| Compound | Symmetry | System | Theory | Remark | Result |
|---|---|---|---|---|---|
| ordered In0.8Al0.2Sb | #22 | In-site Si (Si(In)) (site 2 of 2), substituted fraction x = 1/12 | DFT (r2SCAN) | doubtful | substitution energy 1.7 eV |
| CoPt3 | Pm-3m | Sn substituting for Pt, 1 in 24 | BEEF-vdW | - | density of states within about 0.4 eV of the Fermi level 1.216 states/eV per atom; spin polarisation near the Fermi level -47.16 %; largest spin moment on one atom 1.919 μB |
| BaPt2Al2 | P4/nmm | neutral Ba vacancy, 30-atom cell | hybrid DFT (HSE06) | - | density of states within about 0.4 eV of the Fermi level 0.428 states/eV per atom |
| AsPtSr | #187 | (11-20) face, 8.5 Å slab | HSEsol | doubtful: it includes the strain energy of another functional's geometry | surface energy 1.1 J/m² |
| AgAuCa6 | #139 | (100) face, 13.0 Å slab | vdW-DF2 | - | calculated band gap 0.0 eV |
| Hf2NiTi | #123 | (110) face, 11.0 Å slab | DFT (r2SCAN) | - | density of states within about 0.2 eV of the Fermi level 1.074 states/eV per atom |
| Bi3Se4 | #166 | Bi-site Mg (Mg(Bi)) (site 1 of 2), substituted fraction x = 1/12 | DFT-LDA | doubtful: it includes the strain energy of another functional's geometry | substitution energy -2.1 eV |
| TiMo2TaS8 | P-6m2 | neutral S-on-Mo antisite, 36-atom cell | rVV10 | - | density of states within about 0.4 eV of the Fermi level 0.403 states/eV per atom |
| dicalcium cuprate | #71 | O-site P (P(O)) (next to 2 Cu), substituted fraction x = 1/15 | hybrid DFT (HSE06) | - | density of states within about 0.4 eV of the Fermi level 0.047 states/eV per atom |
| Ca5O6Sr | #12 | (010) face, 5.1 Å slab | r2SCAN+D3(BJ)-ATM | doubtful: it includes the strain energy of another functional's geometry | surface energy 2.1 J/m² |
| Au5Ti3 | #123 | (110) face, 4.8 Å slab | PBEsol+SOC | - | net magnetic moment 0.4 μB per atom |
| CuHfZr2 | #123 | (110) face, 4.4 Å slab | MACE-MPA-0 (machine-learned potential) | - | surface energy 1.5 J/m² |
| Ag4GaSn | #12 | neutral Ag vacancy defect (Vac(Ag)) (next to 7 Ag, 1 Ga and 4 Sn), 24-atom supercell, referenced to the pure elements | BEEF-vdW | doubtful: it includes the strain energy of another functional's geometry | formation energy 0.0 eV |
| CoAlCl6 | - | sheet | SCAN+rVV10 | - | electron affinity 5.4 eV |
| ordered Cs0.5Rb0.5LaO2 | #187 | neutral O vacancy defect (Vac(O)) (site 1 of 2), 32-atom supercell, referenced to the pure elements | DFT (PBEsol) | - | formation energy 6.4 eV |
| AlCrGa2O6 | #146 | neutral Al-on-Cr antisite defect (Al(Cr)), 40-atom simulation cell | DD-PBE0 | - | calculated widest gap near the Fermi level 5.146 eV; calculated gap between filled and empty levels 5.146 eV; net spin moment of the cell 9 μB; largest spin moment on one atom 2.593 μB |
| Co2Ni3Pt | #12 | neutral Pt-on-Co antisite defect (Pt(Co)) (next to 6 Co and 6 Ni), 36-atom supercell, referenced to the pure elements | optPBE-vdW | doubtful: it includes the strain energy of another functional's geometry | formation energy 0.0 eV |
| C2InNb4Se | #187 | (11-20) face, 8.1 Å slab | DFT (r2SCAN) | - | density of states within about 0.2 eV of the Fermi level 0.488 states/eV per atom |
| KLaMnO5Y | #44 | - | SevenNet-0 (machine-learned potential) | - | volume 15 Å³ per atom |
| Al8B18Zr | #166 | large pair separation | hybrid DFT (HSE06) | - | density of states within about 0.4 eV of the Fermi level 0.109 states/eV per atom |
| L12 titanium trialuminide | #221 | Ti-site In (In(Ti)), substituted fraction x = 1/8 | PET-OMAD-S (machine-learned potential) | - | substitution energy 2.5 eV |
| N2OZr2 | #12 | (001) face, 12.2 Å slab | DFT (r2SCAN) | - | surface energy 0.9 J/m² |
| Al4CuPt | #12 | (100) face, 20.2 Å slab | DFT (PBEsol) | - | density of states within about 0.2 eV of the Fermi level 0.381 states/eV per atom |
| Al2Ti3W3 | #155 | (10-10) face, 4.1 Å slab | HSEsol | doubtful: it includes the strain energy of another functional's geometry | surface energy 2.4 J/m² |
| ZrTi2N3 | P-3m1 | Pb substituting for Zr, 1 in 8 | rVV10 | - | density of states within about 0.4 eV of the Fermi level 0.405 states/eV per atom |
| antiperovskite CCo3Mg | #221 | Mg-site In (In(Mg)), with 12.5% indium | DFT (PBEsol) | - | density of states within about 0.4 eV of the Fermi level 0.898 states/eV per atom; spin polarisation near the Fermi level -23.93 %; net spin moment of the cell 7.032 μB; largest spin moment on one atom 0.341 μB |
| InZr3 | #139 | Zr-site Ta (Ta(Zr)) (site 1 of 2), substituted fraction x = 1/27 | r2SCAN+SOC | - | density of states within about 0.4 eV of the Fermi level 0.895 states/eV per atom |
| Rh6Ta7 | #166 | - | DFT (PBEsol) | - | volume 16 Å³ per atom |
| TmFe2Si2 | I4/mmm | - | LDA+U | - | net magnetic moment 0.4 μB per atom |
| BeCd2S4Zn | #160 | (11-20) face, 5.8 Å slab | vdW-DF2 | doubtful: it includes the strain energy of another functional's geometry | surface energy 0.3 J/m² |
| Y2PtIn | - | (110) film, about 10 Å thick (on the ordered crystal's own axes) | optB86b-vdW | - | work function 3.6 eV |
| Pd3S4 | #227 | neutral Pd self-interstitial (Pd(i)), in the sulfur-rich limit, using a cell of 56 atoms | AM05 | doubtful: it includes the strain energy of another functional's geometry | formation energy 1.1 eV |